crystal	case	functional	result
the gas-phase protolysis Rh(CH2CHCH2)3 + CH3SH → Rh(CH2CHCH2)2(CH3S) + CH3CHCH2	-	ωB97X-D3(BJ)	d(Rh-C) for the reacting bond of reactant 1 2.13 Å; Mayer bond index for the Rh-C bond that reacts in the first reactant 1.77; Hirshfeld atomic charge on rhodium in reactant 1 0.39 e; reacting H-S bond distance in reactant 2 1.34 Å; BO_Mayer(H–S) of the reacting bond in reactant 2 0.98
gas-phase protolysis Rh(MeCp)(chd) + HI → Rh(chd)I + MeCpH	MeCpH: 1-methylcyclopentadiene, chd: 1,3-cyclohexadiene	ωB97X-D3(BJ)	d(Rh-C) for the reacting bond of reactant 1 2.20 Å; Mayer bond index for the Rh-C bond that reacts in the first reactant 1.85; Hirshfeld atomic charge on rhodium in reactant 1 0.33 e; reacting H-I bond distance in reactant 2 1.61 Å; BO_Mayer(H–I) of the reacting bond in reactant 2 0.99